First-principles data

GaBN$_2$ (space group No. 4)
functional: DFT (r2SCAN)
density: 4.54 g cm⁻³
signed distance to the hull of all other phases (positive above): 46 meV/atom
atomisation energy per atom: 5.62 eV/atom